Calculated properties

* LaRh₂Si₂N in I4/mmm, No. 139, +3% biaxial strain in the (100) plane: r²SCAN+SOC volume 16.3 Å³/atom